Crystal; Symmetry; Case; Method; Remark; Result; observed
chalcopyrite AuInTe2; -; -; r2SCAN; -; minimum optical phonon frequency ω_min at the Γ point (imaginary modes negative) 15.86 cm-1; -
BaAl2H2; P-3m1; -; r2SCAN; -; theoretical band gap 0.00 eV; -
Mo7Al; Cmmm; -; PET-OMat-S (machine-learned potential); without LO-TO splitting; highest-frequency Γ mode without LO–TO splitting 344 cm-1; -
SrCaNH; R3m; -; PBEsol; -; ΔHf -0.79 eV per atom; -
orthorhombic Ga4PAs2Sb; Pmm2, No. 25; -; r2SCAN; without LO-TO splitting; highest-frequency Γ mode without LO–TO splitting 354 cm-1; -
orthorhombic ReIr5 intermetallic; Cmmm, No. 65; +3% isotropic strain within the (001) plane; LDA; -; "D(E) averaged from about 0.2 eV below to about 0.2 eV above EF 0.818 states/eV per atom; E_strained − E_unstrained 47.02 meV/atom; direction-averaged in-plane stress σip (positive for tension) 17.23 GPa"; -
RbLiSnCl6; P312; at 2 GPa; HSE06+BSE; -; "binding energy E_bind of the lowest momentum-direct exciton 1.727 eV; lowest dipole-allowed exciton energy 3.199 eV; refractive index at 589 nm including excitonic effects 1.882"; -
trigonal SrCdSbH; P3m1, No. 156; -; MACE-MPA-0 (machine-learned potential); -; ΔHf -0.56 eV per atom; -
CuTlSSe; I212121; -; PBEsol; -; V/N 23.4 Å^3/atom; -
tetragonal barium iridium oxide (Ba2IrO4); I4/mmm, No. 139; +1% isotropic strain within the (110) plane; HSE06; -; minimum optical phonon frequency ω_min at the Γ point (imaginary modes negative) 89.14 cm-1; -
orthorhombic Sr2ZnSbBi; Cmc21, No. 36; -; HSE06; doubtful: a reported test of magnetic order or of stability may not show what is said of it; theoretical band gap 0.66 eV; -
CdHg3S3Te; R3m; -; HSE06; -; electron band mass 0.05 m_e; -
Ti4PdPt3Ge4; P-43m; -; HSE06; -; ΔHf -0.97 eV per atom; -
tetragonal GaPO4; I-4, No. 82; -; r2SCAN; -; ΔHf -2.35 eV per atom; GaPO4 (trigonal, P3121): formation enthalpy -1413 kJ/mol
tetragonal gold gallium telluride (AuGaTe2); I-42d, No. 122; -; optB88-vdW; -; ΔHf -0.16 eV per atom; -
tetragonal beryllium silver titanium sulfide (BeAg2TiS4); I-42m, No. 121; -; HSE06; -; theoretical band gap 1.97 eV; -